DFT results

Task: estimate the HSE06 result for interstitial H next to Ga on the Si site in low quartz (silicon(IV) oxide) (charge -1, spin 1/2, about C1 symmetry, nucleus: O with 2 Si at 1.61 to 1.62 Å, 3.27 Å from the atom with the most spin) (remark: this charge is never the stable one).
Answer: local p-channel spin population (PAW-sphere projection) 0.006 electrons